Simulation summary

orthorhombic ZnAsS(010) [Pnma, no. 62], t_film = 5.5 Å
functional: DFT (LDA)
remark: doubtful: it includes the strain energy of another functional's geometry
surface energy: 0.66 J/m²

rhombohedral CdAu(11-20) [R-3m, no. 166], t_film = 9.0 Å
functional: PET-OMat-S (machine-learned potential)
surface energy: 0.55 J/m²

aragonite-type PbCO3(010), t_film = 7.7 Å
functional: MACE-MPA-0 (machine-learned potential)
surface energy: 0.34 J/m²

vacancy-ordered double perovskite TiRb2Cl6(111), t_film = 5.9 Å
functional: SCAN
remark: doubtful: it includes the strain energy of another functional's geometry
surface energy: 0.09 J/m²

quartz (SiO2) [P3_221, no. 154], (0001) slab, t_film = 12.7 Å
functional: DFT-r2SCAN
surface energy: 2.59 J/m²
experiment: SiO2 (quartz, P3121): mean surface energy 0.78 J/m² (powder)

orthorhombic Mo2WNb(010) [Cmm2, no. 35], t_film = 4.5 Å
functional: r2SCAN+rVV10
surface energy: 3.20 J/m²

monoclinic AlGa5P6(010) [Cm, no. 8], t_film = 17.3 Å
functional: PET-MAD-S 1.6+D3(BJ) (machine-learned potential)
surface energy: 1.03 J/m²

orthorhombic SnCu2Au(001) [Cmcm, no. 63], t_film = 4.4 Å
functional: PBE+D3(BJ)
remark: doubtful: it includes the strain energy of another functional's geometry
surface energy: 1.54 J/m²